First-principles data

With r2SCAN+rVV10, we obtain for the reaction O-H* + MoOCl4 → O-MoOCl3* + HCl at a full inhibitor layer of butylphosphonic acid (bound by BuPO3H2 + OH* → PC4H10O3* + H2O; 3.4 per nm²) on amorphous SiO$_2$ with 4.1 OH/nm² (1.45 nm² periodic slab model) (remark: not checked against measurements; from a constrained structure, not a true saddle; one patch of a glass that a learned potential made; the slab has a lower form; the true top may be higher) an E$_{TS}$ − E(separated reactants) of 2.20 eV, a transition-state energy relative to the adsorbed state of 3.07 eV and an increase in TS energy caused by the inhibitor, relative to the uninhibited surface, each at its best site of 2.64 eV.